Simulation summary

According to PBEsol+DMFT at 600 K with a fixed double counting, paramagnetic, ZrFeBi in F-43m (double counting: fixed, bands: pbesol, kelvin: 600) has a DMFT gap in the paramagnetic phase of 0.0 eV, a DMFT quasiparticle mass enhancement m*/mb of 2.64, an electronic specific heat coefficient γ per formula unit from dynamical mean-field theory of 41.1 mJ/(mol K²), a largest screened local moment along one axis from paramagnetic DMFT of 1.15 Bohr magnetons and a largest instantaneous local magnetic moment along one axis from DMFT of 1.94 Bohr magnetons.

At the r²SCAN+DMFT at 600 K with a fixed double counting, paramagnetic level, Ti3CrC4 in Pm-3m (double counting: fixed, bands: r2scan, kelvin: 600) shows a DMFT gap in the paramagnetic phase of 0.0 eV, a largest screened local moment along one axis from paramagnetic DMFT of 0.95 Bohr magnetons and a largest instantaneous local magnetic moment along one axis from DMFT of 2.09 Bohr magnetons.

At the r²SCAN+DMFT at 600 K with a fixed double counting, paramagnetic level, δ-FeAl3Si2 in Pbcn shows a DMFT gap in the paramagnetic phase of 0.0 eV, a DMFT quasiparticle mass enhancement m*/mb of 1.08, an electronic specific heat coefficient γ per formula unit from dynamical mean-field theory of 4.2 mJ/(mol K²), a largest instantaneous local magnetic moment along one axis from DMFT of 1.56 Bohr magnetons and a largest screened local moment along one axis from paramagnetic DMFT of 0.09 Bohr magnetons.

According to PBEsol+DMFT at 600 K with a fixed double counting, paramagnetic, NbV2C in Cmcm has a DMFT gap in the paramagnetic phase of 0.0 eV, a DMFT quasiparticle mass enhancement m*/mb of 1.19, an electronic specific heat coefficient γ per formula unit from dynamical mean-field theory of 5.6 mJ/(mol K²), a DMFT local moment μ_loc (instantaneous) of 1.79 Bohr magnetons and a long-time local moment from DMFT of 0.12 Bohr magnetons.

According to PBEsol+DMFT at 600 K with a fixed double counting, paramagnetic, Mo3Mn2Ru4Zn2Al in I4/mmm (double counting: fixed, bands: pbesol, kelvin: 600) has a DMFT gap in the paramagnetic phase of 0.0 eV, a DMFT quasiparticle mass enhancement m*/mb of 1.64, an electronic specific heat coefficient γ per formula unit from dynamical mean-field theory of 26.3 mJ/(mol K²), a largest screened local moment along one axis from paramagnetic DMFT of 0.87 Bohr magnetons and a largest instantaneous local magnetic moment along one axis from DMFT of 2.26 Bohr magnetons.

At the PBEsol+DMFT at 600 K with a fixed double counting, paramagnetic level, Ni3Pd2 in R-3m (double counting: fixed, bands: pbesol, kelvin: 600) shows a DMFT gap in the paramagnetic phase of 0.0 eV, a DMFT quasiparticle mass enhancement m*/mb of 2.33, an electronic specific heat coefficient γ per formula unit from dynamical mean-field theory of 100.2 mJ/(mol K²), a largest screened local moment along one axis from paramagnetic DMFT of 0.55 Bohr magnetons and a largest instantaneous local magnetic moment along one axis from DMFT of 1.07 Bohr magnetons.

According to r²SCAN+DMFT at 600 K with a fixed double counting, paramagnetic, MoCo in P4/mmm (double counting: fixed, bands: r2scan, kelvin: 600) has a DMFT gap in the paramagnetic phase of 0.0 eV, a DMFT quasiparticle mass enhancement m*/mb of 1.30, an electronic specific heat coefficient γ per formula unit from dynamical mean-field theory of 3.4 mJ/(mol K²), a largest screened local moment along one axis from paramagnetic DMFT of 0.17 Bohr magnetons and a largest instantaneous local magnetic moment along one axis from DMFT of 1.75 Bohr magnetons.

At the PBEsol+DMFT at 600 K with a fixed double counting, paramagnetic level, Li2Ca9Ni2Pd5N4 in Pmm2 (double counting: fixed, bands: pbesol, kelvin: 600) shows a DMFT gap in the paramagnetic phase of 0.0 eV, a DMFT quasiparticle mass enhancement m*/mb of 2.01, an electronic specific heat coefficient γ per formula unit from dynamical mean-field theory of 64.1 mJ/(mol K²), a largest screened local moment along one axis from paramagnetic DMFT of 0.46 Bohr magnetons and a largest instantaneous local magnetic moment along one axis from DMFT of 1.08 Bohr magnetons.